{"compound": "CH2CHOH adsorbed on Co(0001)", "method": "rev-vdW-DF2", "shortest bond from adsorbate C to surface Co [Å]": 1.97, "longest C-H bond length within the adsorbate [Å]": 1.14, "C-C bond length within the adsorbate [Å]": 1.45, "C-O bond length within the adsorbate [Å]": 1.43, "O-H bond length within the adsorbate [Å]": 0.98}